* monoclinic CrHf5N6 (space group C2/m): optB86b-vdW (remark: not the ground state) DOS within ~0.4 eV of EF 0.516 states/eV per atom, largest single-site spin moment (m_max) 0.000 μ_B